Computed values

the Boltzmann equation for a metal (r2SCAN, scaled by Ziman's formula, with PBEsol's spin-orbit correction) run on CuPt7 (space group No. 225) finished: phonon-limited resistivity at 77 K by Ziman's formula in r2SCAN, with any correction for spin-orbit coupling = 2.76 μΩ cm